DFT results

With DFT (r2SCAN), we obtain for PtIr<sub>2</sub>Ge<sub>4</sub> (R-3m, #166) a density of states within about 0.2 eV of the Fermi energy of 0.337 states/eV per atom.
Calculations on WCu<sub>8</sub> (I4/mmm, #139) with DFT (PBEsol) yield a density of states within about 0.2 eV of the Fermi energy of 0.459 states/eV per atom.
Calculations on TiSnTaS<sub>6</sub> (P3m1, #156) (+1% uniaxial strain along [11-20], other dimensions held) with rVV10 yield a density of states within about 0.2 eV of the Fermi energy of 0.351 states/eV per atom, an energy relative to the unstrained structure of 0.914 meV per atom and an axial stress under uniaxial loading (tensile positive) of 1.339 GPa.
With DFT (r2SCAN), we obtain for Sr<sub>2</sub>PdLiAs<sub>2</sub> (P-6m2, #187) (-0.5% uniaxial strain along [010]) a density of states within about 0.2 eV of the Fermi energy of 0.451 states/eV per atom, an energy relative to the unstrained structure of 0.223 meV per atom and an axial stress under uniaxial loading (tensile positive) of -0.541 GPa.
Calculations on Au<sub>2</sub>Pb<sub>3</sub> (P6<sub>3</sub>/mmc, #194) (+0.5% biaxial strain in the (0001) plane) with MS-PBEl yield a density of states within about 0.2 eV of the Fermi energy of 0.493 states/eV per atom.
With rMS-RPBEl, we obtain for Cd<sub>4</sub>GeTe<sub>5</sub> (R-3m, #166) a density of states within about 0.2 eV of the Fermi energy of 0.293 states/eV per atom.
With DFT (PBEsol), we obtain for NpRh2Ge2 (I4/mmm) a density of states within about 0.2 eV of the Fermi energy of 1.828 states/eV per atom, a spin polarization near the Fermi level of 75.10 % and a maximum local spin moment of 3.631 μ_B.
Calculations on Cu2ZnGeS4 (P-42m) (on the lattice of Cu2ZnSnS4) with DFT (PBEsol) yield a density of states within about 0.2 eV of the Fermi energy of 0.113 states/eV per atom.